Crystal  Space group  System  Method  Remark  Result
Ca$_2$Pd$_6$Sn(0001) slab  P$\bar{3}$m1  11.9 Å film  r2SCAN  -  work function φ 4.51 eV
ScPdAu4  -  (010) film, about 9 Å thick (on the ordered crystal's own axes), with Ag for the outermost Au  PBEsol  -  work function φ 4.46 eV
Cu2ZnSiSSe3  Cm  -  PET-OMat-S (machine-learned potential)  -  ΔH$_f$ -0.43 eV per atom
W2BC2  Imm2  -  r2SCAN  -  D(E) averaged from about 0.4 eV below to about 0.4 eV above E$_F$ 0.409 states/eV per atom
CoGa$_2$Al$_6$  Immm  -  PBEsol  without LO-TO splitting  highest phonon wavenumber at q = 0 (without LO–TO splitting) 346 cm^-1
Ga$_5$AlN$_5$As  Cm  neutral As-on-Ga antisite defect (As$_{\mathrm{Ga}}$) (site 5 of 5), 36-atom cell  PBEsol  -  D(E) averaged from about 0.4 eV below to about 0.4 eV above E$_F$ 0.072 states/eV per atom
Gd$_3$AlO$_6$  Cmc2$_1$  -  r2SCAN  -  largest on-site spin moment 6.920 μ_B
CaLa$_4$Au$_5$  P4/mmm  -  r2SCAN  -  D(E) averaged from about 0.2 eV below to about 0.2 eV above E$_F$ 0.748 states/eV per atom
TlMnAlF$_6$  P312  neutral interstitial O atom (O$_{\mathrm{i}}$), 27-atom cell  r2SCAN  -  net spin magnetic moment per cell 13 μ_B; largest on-site spin moment 4.425 μ_B
AgHg$_2$GaS$_4$  I$\bar{4}$2m  substitutional Cd on the Ag site (Cd$_{\mathrm{Ag}}$), 1 in 4  PET-OMat-S (machine-learned potential)  -  ΔE$_{sub}$ -0.62 eV
BaSrGe2N4  I-4  -  PBEsol  -  hole effective mass (harmonic mean over directions) 0.983 mₑ; isotropic shear modulus μ (Hill approximation) 51.24 GPa; Hill Young's modulus E$_H$ 133.7 GPa; elastic constant C$_{11}$ 242.5 GPa; elastic constant C$_{12}$ 75.94 GPa; elastic constant C$_{13}$ 86.12 GPa
Cs2ThI6  Fm-3m  -  HSE06  -  calculated smallest direct gap 4.036 eV